Calculated properties

Q: What does r2SCAN give for As4Si3 in Cm (spin polarisation off)?
A: The formation energy is 0.0 eV per atom.